{"compound": "Mo", "space_group": "#229", "system": "interstitial-substitutional C-Cl pair (Cl on the Mo site), 108-site supercell, 2.39 Å apart, sharing no host neighbours, C beside 5 Mo", "method": "r2SCAN meta-GGA", "remark": "not checked against measurements; the interaction reaches far, so further shells and periodic images may matter", "binding energy of the complex (positive if association is favoured) [eV]": 0.904}
{"compound": "Cu", "space_group": "#225", "system": "substitutional-interstitial Ir-C pair (Ir on the Cu site), 108-site supercell, 1.89 Å apart, sharing 4 host neighbours, C beside 5 Cu", "method": "RPBE on rescaled r²SCAN geometries", "remark": "not checked against measurements", "binding energy of the complex (positive if association is favoured) [eV]": 0.562}
{"compound": "Ru", "space_group": "#194", "system": "F(off-centre, vacant Ru site)–S(Ru site) pair, 96-site supercell, 3.62 Å apart, on lattice sites 3.79 Å apart, sharing no host neighbours, F beside 3 Ru", "method": "RPBE on rescaled r²SCAN geometries", "remark": "the same calculation in r2SCAN missed its lab check on indium's pairs in Cu and Ag; may include binding to the vacancy beside F; the interaction reaches far, so further shells and periodic images may matter", "binding energy of the complex (positive if association is favoured) [eV]": 0.232}
{"compound": "Ir", "space_group": "#225", "system": "substitutional-interstitial Mn-C pair (Mn on the Ir site), 108-site supercell, 2.05 Å apart, sharing 4 host neighbours, C beside 5 Ir", "method": "r2SCAN meta-GGA", "remark": "not checked against measurements; the functionals find different magnetic states", "binding energy of the complex (positive if association is favoured) [eV]": 0.311}